## TiN(111) with NH adsorbed at full coverage in the would-be N positions of the next layer, reaction N-H* + Hf(OtBu)4 → N-Hf(OtBu)3* + tBuOH (Hf(OtBu)4 = tetrakis(tert-butoxo)hafnium), 10 Pa gas pressure, 1.47 nm² cell
transition-state theory on r²SCAN+rVV10 results
remark: this method missed its lab check on sticking probabilities; the saddle covers only part of the step
Arrhenius activation energy at 250 °C, relative to the adsorbed state: 0.81 eV
log10 A (s⁻¹), reaction from the adsorbed state, 250 °C: 10.2
log10 of the first-order rate constant for reaction of the adsorbed species, in s⁻¹, at 250 °C: 2.4
log10 of the backward rate constant (s⁻¹) at 250 °C: 9.2
base-10 logarithm of the reactive sticking coefficient, 250 °C: -8.2

## amorphous SiO2 surface with an OH density of 4.1 nm⁻², reaction [C6H5O3P]H* + Ru(EtCp)2 → [C6H5O3P]Ru(EtCp)* + EtCpH (Ru(EtCp)2 = bis(ethylcyclopentadienyl)ruthenium) at a full inhibitor layer of phenylphosphonic acid (bound by PhPO3H2 + OH* → PC6H6O3* + H2O; 3.4 per nm²), 10 Pa gas pressure, 1.45 nm² cell
transition-state theory on optB88-vdW//r²SCAN+rVV10 results
remark: not checked against measurements; from a constrained structure, not a true saddle; one patch of a glass that a learned potential made; the slab has a lower form; with estimated vibrations
Arrhenius activation energy at 250 °C, relative to the adsorbed state: 2.12 eV
log10 of the first-order rate constant for reaction of the adsorbed species, in s⁻¹, at 250 °C: -9.3
log10 of the backward rate constant (s⁻¹) at 250 °C: 1.8
base-10 logarithm of the reactive sticking coefficient, 250 °C: -20.2

## bare (110) face of tungsten, reaction C8H20NSi* + H2O → SiMe2(nBu)(NMe2) + OH* at a full inhibitor layer of butyl(dimethylamino)dimethylsilane (bound by SiMe2(nBu)(NMe2) → SiC8H20N* + ½ H2; 2.0 per nm²), 10 Pa gas pressure, 1.48 nm² cell
transition-state theory on r²SCAN+rVV10 results
remark: this method missed its lab check on layers' densities and losses; a higher saddle may lie on the way
Arrhenius activation energy at 250 °C, relative to the adsorbed state: 0.58 eV
log10 A (s⁻¹), reaction from the adsorbed state, 250 °C: 11.5
log10 of the first-order rate constant for reaction of the adsorbed species, in s⁻¹, at 250 °C: 5.9
log10 of the backward rate constant (s⁻¹) at 250 °C: -1.7
base-10 logarithm of the reactive sticking coefficient, 250 °C: -7.9

## amorphous HfO2 with 6.7 OH per nm², reaction O-H* + SiH3(nBu) → O-SiH2(nBu)* + H2 (SiH3(nBu) = butylsilane), 1.19 nm² cell, gas at 10 Pa
transition-state theory on r²SCAN+rVV10 results
remark: this method missed its lab check on sticking probabilities; a lower path may exist; one patch of a glass that a learned potential made
Arrhenius activation energy at 250 °C, relative to the adsorbed state: 1.01 eV
log10 A (s⁻¹), reaction from the adsorbed state, 250 °C: 10.9
log10 of the first-order rate constant for reaction of the adsorbed species, in s⁻¹, at 250 °C: 1.2
log10 of the backward rate constant (s⁻¹) at 250 °C: -6.2
base-10 logarithm of the reactive sticking coefficient, 250 °C: -8.9

## bare (10-10) face of ruthenium, reaction MoCl5 → MoCl4* + Cl* at a full inhibitor layer of (dimethylamino)trimethylsilane (bound by SiMe3(NMe2) → SiC5H14N* + ½ H2; 2.2 per nm²), less one molecule per cell,, 10 Pa gas pressure, 0.92 nm² cell
transition-state theory on r²SCAN+rVV10 results
remark: not checked against measurements; r2SCAN+rVV10's magnetism here may be an artefact; with estimated vibrations
Arrhenius activation energy at 400 °C, relative to the adsorbed state: 0.47 eV
log10 A (s⁻¹), reaction from the adsorbed state, 400 °C: 13.2
log10 of the first-order rate constant for reaction of the adsorbed species, in s⁻¹, at 400 °C: 9.7
log10 of the backward rate constant (s⁻¹) at 400 °C: 7.9
log10 of the site-normalized forward reaction rate in s⁻¹ at 400 °C, treating the reaction as irreversible: 4.1

## a-Si3N4 surface bearing 4.3 NH2 groups and 4.3 NH groups per nm², reaction Ru(acac)2(CO)2 → RuC12H14O6* (in which the surface's Si-N bond parts; Ru(acac)2(CO)2 = bis(acetylacetonato)dicarbonylruthenium), 10 Pa gas pressure, 2.33 nm² cell
transition-state theory on HSE06-D3(BJ)//r²SCAN+rVV10 results
remark: r2SCAN+rVV10 missed its lab check on sticking probabilities; its edge-sharing tetrahedra may be unusually reactive; one patch of a glass that a learned potential made; the slab has a lower form
Arrhenius activation energy at 250 °C, relative to the adsorbed state: 1.38 eV
log10 of the first-order rate constant for reaction of the adsorbed species, in s⁻¹, at 250 °C: -2.3
log10 of the backward rate constant (s⁻¹) at 250 °C: 2.1
log10 of the site-normalized forward reaction rate in s⁻¹ at 250 °C, treating the reaction as irreversible: -7.7

## amorphous Al2O3 with 7.2 OH per nm², reaction [C8H19O3P]* + Mo(CO)6 → [C8H19O3P]Mo(CO)5* + CO at a full inhibitor layer of octylphosphonic acid (bound by OctPO3H2 → OctPO3H2*; 4.5 per nm²), 1.11 nm² cell, gas at 10 Pa
transition-state theory on rev-vdW-DF2//r²SCAN+rVV10 results
remark: not checked against measurements; from a constrained structure, not a true saddle; one patch of a glass that a learned potential made; the reference layer relaxed to a lower form; the slab has a lower form; with estimated vibrations
Arrhenius activation energy at 250 °C, relative to the adsorbed state: 5.44 eV
log10 of the first-order rate constant for reaction of the adsorbed species, in s⁻¹, at 250 °C: -40.2
base-10 logarithm of the reactive sticking coefficient, 250 °C: -53.5

## hydroxylated wz-ZnO(0001) slab with a bridging OH surface density of 5.6 nm⁻², reaction [C4H9S]* + MoO2Cl2 → Cl* + [C4H9S]MoO2Cl at a full inhibitor layer of butanethiol (bound by BuSH + OH* → C4H9S* + H2O; 5.5 per nm²), less one molecule per cell,, 10 Pa gas pressure, 1.44 nm² cell
transition-state theory on HSE06-D3(BJ)//r²SCAN+rVV10 results
remark: not checked against measurements; from a constrained structure, not a true saddle; the polar slab has an unscreened field; the top may be a constrained point on the way into the layer; with estimated vibrations
Arrhenius activation energy at 400 °C, relative to the adsorbed state: 0.66 eV
log10 of the first-order rate constant for reaction of the adsorbed species, in s⁻¹, at 400 °C: 6.2
base-10 logarithm of the reactive sticking coefficient, 400 °C: -7.9